Simulation summary

## Al$_3$Ga$_3$As$_3$Sb$_2$P (P31m, No. 157)
DFT-LDA results
enthalpy of formation: -0.33 eV per atom

## TiMoN2 (P-3m1), (10-10) surface, 9.9 Å film
DFT (PBE) results
average nearest-neighbor distance: 2.091 Å
geometric slab thickness excluding atomic radii: 8.702 Å
shortest interatomic distance: 1.978 Å

## NiFeB$_2$ (P2$_1$/m, No. 11), (010)-oriented surface, 6.0 Å film
DFT (PBEsol) results
remark: doubtful
electronic density of states near the Fermi level (within about 0.2 eV): 0.485 states/eV per atom

## SnGe$_{10}$Si (Pm, No. 6), neutral native germanium interstitial, 24-atom cell, from the pure elements
SevenNet-0 (machine-learned potential) results
E$_f$: 1.48 eV

## ordered WGe$_{0.25}$Si$_{1.75}$ (Amm2, No. 38), neutral tungsten vacancy (next to 3 Ge and 7 Si), 36-atom cell, from the pure elements
r2SCAN meta-GGA results
E$_f$: 2.73 eV

## ferroelectric LiNbO3 (R3c)
DFT (PBE) results
remark: doubtful: the result may have an error that comes from the set-up or the analysis
conduction-band effective mass: 1.12 m_0

## CoSn$_2$ (cobalt distannide) (I4/mcm, No. 140), substitutional aluminum impurity at the tin site, 1 in 16
MACE-MPA-0 (machine-learned potential) results
ΔE$_{sub}$: -0.20 eV

## rock-salt barium sulfide, (110)-oriented surface, 13.7 Å film
PBE0@PBE results
calculated minimum vertical band gap: 3.644 eV
experiment: bulk BaS (NaCl structure, Fm-3m): smallest direct gap = 3.94 eV (2 K, at X)

## SnGe2Te3 (Cm), (010) surface, 8.6 Å film
DFT (PBE) results
electron affinity (EA): 4.07 eV

## Al3P2Sb (Imm2)
PET-MAD-S 1.6 (machine-learned potential) results
average volume per atom: 23.2 Å³ per atom

## Sn$_4$Pd (Ccce, No. 68), (110)-oriented surface, 8.6 Å film
r2SCAN meta-GGA results
calculated E$_g$: 0.00 eV

## ordered Hf$_{0.6}$Zr$_{0.4}$N (C2/m, No. 12), substitutional scandium impurity at the zirconium site, 1 in 6
PET-OMat-S (machine-learned potential) results
ΔE$_{sub}$: -0.62 eV